Within HSE06, RbHgBiBr5Cl (space group P1) (remark: doubtful: it includes the strain energy of another functional's geometry) is found to have an energy of mixing from RbHgBiBr6 and RbHgBiCl6 in the P312 structure of -0.819 meV/atom.
Within LDA, RbHgBiBr3Cl3 (space group P1) (remark: doubtful: it includes the strain energy of another functional's geometry) is found to have an energy of mixing from RbHgBiBr6 and RbHgBiCl6 in the P312 structure of 6.179 meV/atom.
RbHgBiBrCl5 (space group P1) was studied in HSE06 (remark: doubtful: it includes the strain energy of another functional's geometry), where its energy of mixing from RbHgBiBr6 and RbHgBiCl6 in the P312 structure equals -3.166 meV/atom.